With HSE06 with spin–orbit coupling, we obtain for a Ga0.75In0.25As/ZnSe heterostructure, strained to Ge (110) (remark: this method failed a lab check: barrier for electrons) a ΔEc (ZnSe relative to Ga0.75In0.25As) of 0.246 eV.
With r²SCAN+rVV10 with HSE06 band edges, we obtain for a RbNdSe2 (10-14) [R-3m]/BaAgSb (11-20) [P63/mmc] junction (remark: 4f levels left out) a ΔEv (RbNdSe2 relative to BaAgSb) of -2.05 eV and a ΔEc (RbNdSe2 relative to BaAgSb) of 0.108 eV.
Calculations on an AgSbF6 (100) [Ia-3]/AgInO2 (01-12) [R-3m] junction with r²SCAN+rVV10 with HSE06 band edges yield a ΔEv (AgSbF6 relative to AgInO2) of -1.57 eV and a ΔEc (AgSbF6 relative to AgInO2) of 0.150 eV.
With r²SCAN+rVV10, we obtain for Si3N4 (10-10) [P31c] on an AlP (110) [F-43m] substrate an ideal work of separation (W_sep) of 2.28 J/m², a minimum interfacial distance of 1.77 Å and an interface dipole Δ of 1.53 eV.
With r²SCAN+rVV10 with HSE06 band edges, we obtain for a NaInSe2 (10-14) [R-3m]/CuInSe2 (110) [I-42d] junction a ΔEv (NaInSe2 relative to CuInSe2) of -1.03 eV and a ΔEc (NaInSe2 relative to CuInSe2) of 0.0112 eV.
With r²SCAN+rVV10, we obtain for GeSe (100) [Pnma] on an Al2O3 (01-12) [R-3c] substrate an ideal work of separation (W_sep) of 0.464 J/m², a minimum interfacial distance of 2.72 Å and an interface dipole Δ of 0.199 eV.
With r²SCAN+rVV10 with HSE06 band edges, we obtain for an InGaN2 (100) [Pmc21] [wurtzite (11-20)]/BaWO4 (001) [I41/a] junction a ΔEv (InGaN2 relative to BaWO4) of 2.49 eV and a ΔEc (InGaN2 relative to BaWO4) of -2.13 eV.
Calculations on monolayer arsenene stacked on monolayer GeH with r²SCAN+rVV10 with HSE06 band edges (remark: this method failed a lab check: barrier for holes) yield a ΔEv (GeH relative to arsenene) of 0.567 eV.
With r²SCAN+rVV10, we obtain for Pt (100) [Fm-3m] on a Ta2Te3 (20-1) [C2/m] substrate an ideal work of separation (W_sep) of 1.62 J/m², a minimum interfacial distance of 2.52 Å and a contact potential across the interface of 0.995 eV.
Calculations on a KBiS2 (10-11) [R-3m]/SnO2 (100) [P42/mnm] junction with r²SCAN+rVV10 with HSE06 band edges yield a ΔEv (KBiS2 relative to SnO2) of 2.45 eV and a ΔEc (KBiS2 relative to SnO2) of 1.29 eV.
With r²SCAN+rVV10, we obtain for 4H SiC (11-20) on a KBr (100) [Fm-3m] substrate an ideal work of separation (W_sep) of 0.432 J/m², a minimum interfacial distance of 2.45 Å and an interface dipole Δ of 1.67 eV.
With r²SCAN+rVV10 with HSE06 band edges, we obtain for a PtGe (011) [Pnma] contact on Si2N2O (100) [Cmc21] (remark: this method failed a lab check: a barrier's change between two metals on one substrate) a Schottky barrier to the conduction band of 4.22 eV and a Schottky barrier to the valence band of 2.43 eV.